Calculations on SrPd4CuIn2 [R-3m] with DFT (r2SCAN) yield a ρλ along the worst axis of 23.7 ×10⁻¹⁶ Ω m².
Calculations on C6H9Cl3N2O5Sn [P-1] with r2SCAN+rVV10 shifted to the HSE06 gap yield a long-wavelength limit of the optical refractive index n_∞ of 1.66, a high-frequency dielectric constant of 2.75, a real part of the complex refractive index at 589 nm of 1.68, a Δn (long-wavelength limit) of 0.141, a Δn at 589 nm of 0.152 and an Abbe's number of 38.
Calculations on K5Se3 [I4/m] with r2SCAN+rVV10 yield a m_h (∥ ab) of 7.1 m_e and a c-axis hole effective mass of 3.6 m_e.
With DFT (r2SCAN), we obtain for CaY2Rh2 [P4/mbm] a 4d-projected electron count per Y site in the occupied bands of 2.0, an yttrium 4d band centre (filled states only, Fermi level at zero) of -2.16 eV, a 4d-projected electron count per Rh site in the occupied bands of 8.6 and a rhodium 4d band centre (filled states only, Fermi level at zero) of -2.22 eV.
Calculations on YbCmTe3 [Cmcm] with r2SCAN+rVV10 yield a ρλ along the worst axis of 69.7 ×10⁻¹⁶ Ω m² and a current spin polarization of -26 %.
With r2SCAN+U, we obtain for CeTiF6 [Immm] an atomic volume of 19.7 Å³/atom.
With DFT (r2SCAN), we obtain for Pr3Ni2Ga2 [Pbcm] a ρλ along the worst axis of 57.9 ×10⁻¹⁶ Ω m².
With DFT (r2SCAN), we obtain for GdZnTl [P6_3/mmc] an ε″ (interband, 0.5 eV) of 31, an ε″ (interband, 0.75 eV) of 23, an ε″ (interband, 1 eV) of 23, an ε″ (interband, 1.25 eV) of 28, an ε″ (interband, 1.5 eV) of 25 and an ε″ (interband, 2 eV) of 22.
With DFT (r2SCAN), we obtain for CaIr3Sn7 [R-3c] a CIE L* of 76, a color coordinate a* of 1, a color parameter b* of -1 and a chroma C* of 2.
With DFT (r2SCAN), we obtain for LaRuRhSi2 [I-4m2] a 4d-projected electron count per Rh site in the occupied bands of 8.3, a rhodium 4d band centre (filled states only, Fermi level at zero) of -3.30 eV, a 3p-projected electron count per Si site in the occupied bands of 2.7 and a silicon 3p band centre (filled states only, Fermi level at zero) of -3.56 eV.
Calculations on PbSO4 [Pnma] with DFT (r2SCAN) yield a 6s-projected electron count per Pb site in the occupied bands of 1.9, a mean energy of the filled lead 6s states measured from the valence band edge of -4.82 eV, a 6p-projected electron count per Pb site in the occupied bands of 0.8, a mean energy of the filled lead 6p states measured from the valence band edge of -4.14 eV, a 3p-projected electron count per S site in the occupied bands of 1.2 and a mean energy of the filled sulfur 3p states measured from the valence band edge of -6.04 eV.
With r2SCAN+U, we obtain for LiCoBO3 [P-1] a conduction-band density-of-states effective mass of 21 m_e, an effective density of states at the conduction band edge at 300 K of 2.4e+21 cm⁻³, an E(next same-spin CB) − E(lowest CB) of 0.00 eV, an effective hole mass of 22 m_e, a hole density-of-states effective mass of 15 m_e and an effective density of states in the valence band at 300 K of 1.5e+21 cm⁻³.
Calculations on Nb2VIr [P42/mmc] with DFT (r2SCAN) yield a ρλ along the worst axis of 21.1 ×10⁻¹⁶ Ω m².
Calculations on C8H18N4O4 [P2_1/c] with r2SCAN+rVV10 yield a 2p-projected electron count per C site in the occupied bands of 3.0, a mean energy of the filled carbon 2p states measured from the valence band edge of -5.02 eV, a 1s-projected electron count per H site in the occupied bands of 0.7, a mean energy of the filled hydrogen 1s states measured from the valence band edge of -5.09 eV, a 2p-projected electron count per O site in the occupied bands of 4.2 and a mean energy of the filled oxygen 2p states measured from the valence band edge of -4.01 eV.
With r2SCAN+U, we obtain for Ba3MnTa4O15 [P4/mbm] a formation energy from the elements of -3.17 eV atom⁻¹.
With DFT (r2SCAN), we obtain for Mn3B2 [P4/mbm] a d_NN(B–B) of 1.82 Å and a shortest Mn–B bond length of 2.19 Å.
Calculations on La2YScO [P4/mmm] with r2SCAN+rVV10 yield an EFG V_zz (La) of -13.2 ×10²¹ V/m², a La quadrupolar asymmetry parameter η_Q of 0.19, a magnitude of the La quadrupole coupling constant of 65.9 MHz, a La NQR frequency ν_NQR (highest line) of 14.1 MHz, an EFG V_zz (Y) of -13.2 ×10²¹ V/m² and an Y quadrupolar asymmetry parameter η_Q of 0.00.
Calculations on Mg2RhPd [P4/mmm] with DFT (r2SCAN) yield a stiffness coefficient c11 of 179 GPa, a stiffness coefficient c12 of 84.7 GPa, a stiffness coefficient c13 of 85.2 GPa, a stiffness coefficient c33 of 179 GPa, a stiffness coefficient c44 of 69.9 GPa and a stiffness coefficient c66 of 71.7 GPa.
Calculations on Ag2CuSnS4 [I-4] with DFT (r2SCAN) yield an average Bader volume of Ag of 21.5 Å^3, an average Bader volume of Cu of 13.5 Å^3, an average Bader volume of Sn of 18.9 Å^3 and an average Bader volume of S of 25.5 Å^3.
With DFT (r2SCAN), we obtain for Ir6In5B2 [P-62m] a stiffness coefficient c11 of 249 GPa, a stiffness coefficient c12 of 125 GPa, a stiffness coefficient c13 of 125 GPa, a stiffness coefficient c33 of 365 GPa and a stiffness coefficient c44 of 73.8 GPa.
Calculations on EuFe2Cl8 [P2/c] with r2SCAN+U yield an avg. spin mag. moment per Eu (own + induced) of 6.91 μB and an avg. spin mag. moment per Fe (own + induced) of 4.95 μB.
Calculations on Ba2MgPd3As4 [P-4m2] with DFT (r2SCAN) yield an ε″ (interband, 3 eV) of 7.6 and an ε″ (interband, 5 eV) of 7.5.
Calculations on AgZnCl3 [C2/c] with r2SCAN+rVV10 yield a formation energy from the elements of -1.11 eV atom⁻¹.
With DFT (r2SCAN), we obtain for Ti4Au3Sn2 [C2/m] a PDOS(E_F) of titanium 3d orbitals per eV per atom of Ti of 0.55, a PDOS(E_F) of gold 5d orbitals per eV per atom of Au of 0.060, a PDOS(E_F) of tin 5s orbitals per eV per atom of Sn of 0.021 and a PDOS(E_F) of tin 5p orbitals per eV per atom of Sn of 0.11.